Calculated properties

Within DFT (r2SCAN), Si3 Ti1 Y1 (P63/mmc) is found to have a phonon-limited resistivity at 300 K of 24.5 μΩ cm.

Ba1 Pb4 Se5 (I4/m) was studied in hybrid DFT (HSE06), where its calculated band gap equals 1.62 eV.

Within r2SCAN+rVV10, Na2 O2 Sn1 (Pbcn) is found to have a volume of 16.1 Å³/atom.

Within r2SCAN+rVV10, Cl1 I1 Sn1 (Pnma) is found to have a lowest optical vibration at Γ of 21 cm⁻¹, a highest vibration at Γ, with the longitudinal shift of 248 cm⁻¹ and a mean frequency of the polar vibrations of 48 cm⁻¹.

K4 Se4 Zr1 (P-43m) was studied in DFT (r2SCAN), where its energy of formation equals -1.45 eV/atom.

Within r2SCAN+rVV10, 1T-SnSe2 (P-3m1) is found to have a net moment of 0.00 μB/atom.

Within DFT (r2SCAN), ThRuSn (P4/nmm) is found to have a density of 10.25 g/cm³, an energy above competing phases of 85 meV/atom, a cohesive energy of 5.76 eV/atom and a states at Fermi level of 0.33 per eV per atom.

Al1 Cu1 Mg1 (P-62m) was studied in DFT (r2SCAN), where its volume equals 15.6 Å³/atom.

Within vdW-DF-cx, Ge5Te4I2 (Cm) is found to have an energy of formation of -0.15 eV/atom.

RbTlMg3Te4 (P2) was studied in r2SCAN+rVV10, where its density equals 4.70 g/cm³, its energy above competing phases equals 41 meV/atom and its cohesive energy equals 3.02 eV/atom.

P1 Pd1 Zr1 (Pnma) was studied in PBEsol, Reuss's bound at 300 K, where its Reuss bulk modulus at 300 K by PBEsol equals 178.3 GPa.

Li1 Mo1 P2 (R-3m) was studied in r2SCAN+rVV10, where its energy of formation equals -0.55 eV/atom.